Compound & Space group & System & Theory & Result \\
\hline
orthorhombic Al2 Fe3 (010) & #43 & 6.1 Å film & DFT (PBEsol) & average nearest-neighbor distance ⟨d_NN⟩ 2.363 Å; distance between the top and bottom atomic planes of the slab 5.220 Å; minimum interatomic distance 2.236 Å \\
tetragonal Ag3 Ti2 (110) & #129 & 7.1 Å film & DFT (r2SCAN) & average nearest-neighbor distance ⟨d_NN⟩ 2.747 Å; distance between the top and bottom atomic planes of the slab 4.897 Å; minimum interatomic distance 2.686 Å \\
trigonal ordered NaNbSe1.5S0.5 (11-20) & #156 & 3.5 Å film & DFT (r2SCAN) & average nearest-neighbor distance ⟨d_NN⟩ 2.589 Å; distance between the top and bottom atomic planes of the slab 2.673 Å; minimum interatomic distance 2.366 Å \\
LaPd2Sn2 & C2/m & (010) surface, 3.4 Å film & DFT (r2SCAN) & average nearest-neighbor distance ⟨d_NN⟩ 2.791 Å; distance between the top and bottom atomic planes of the slab 2.693 Å; minimum interatomic distance 2.666 Å \\
rhombohedral Au1 Bi8 Ni3 (0001) & #148 & 11.2 Å film & DFT (r2SCAN) & average nearest-neighbor distance ⟨d_NN⟩ 2.613 Å; distance between the top and bottom atomic planes of the slab 9.936 Å; minimum interatomic distance 2.507 Å \\
monoclinic Ba3 Ge2 In4 (010) & #12 & 4.8 Å film & DFT (PBEsol) & average nearest-neighbor distance ⟨d_NN⟩ 2.865 Å; distance between the top and bottom atomic planes of the slab 3.422 Å; minimum interatomic distance 2.689 Å \\
orthorhombic Sn4 Sr1 (110) & #63 & 18.3 Å film & DFT (r2SCAN) & average nearest-neighbor distance ⟨d_NN⟩ 3.102 Å; distance between the top and bottom atomic planes of the slab 16.53 Å; minimum interatomic distance 2.869 Å \\
rhombohedral Cl2 Lu2 Pb1 & #166 & atomically thin sheet, 2 layers & r2SCAN+D3(BJ) & average nearest-neighbor distance ⟨d_NN⟩ 2.830 Å; thickness t measured between outermost atomic centres 15.61 Å; average interlayer spacing 9.207 Å \\
Sc4GaC2Sb & P-6m2 & (11-20) surface, 5.0 Å film & DFT (r2SCAN) & average nearest-neighbor distance ⟨d_NN⟩ 2.311 Å; distance between the top and bottom atomic planes of the slab 4.059 Å; minimum interatomic distance 2.104 Å \\
tetragonal Al1 Rh2 Sc3 (101) & #123 & 12.3 Å film & DFT (r2SCAN) & average nearest-neighbor distance ⟨d_NN⟩ 2.713 Å; distance between the top and bottom atomic planes of the slab 11.05 Å; minimum interatomic distance 2.546 Å \\
orthorhombic Au1 Cu3 (110) & #47 & 4.3 Å film & DFT (r2SCAN) & average nearest-neighbor distance ⟨d_NN⟩ 2.526 Å; distance between the top and bottom atomic planes of the slab 2.456 Å; minimum interatomic distance 2.486 Å \\
trigonal In2 N1 Ti6 (10-10) & #164 & 10.2 Å film & DFT (r2SCAN) & average nearest-neighbor distance ⟨d_NN⟩ 2.257 Å; distance between the top and bottom atomic planes of the slab 8.679 Å; minimum interatomic distance 2.011 Å \\